| Formula | Symmetry | Theory | D(E) averaged from about 0.2 eV below to about 0.2 eV above E_F [states/eV per atom] |
|---|---|---|---|
| trigonal SnSi7 | P3m1, no. 156 | r2SCAN+rVV10 | 0.068 |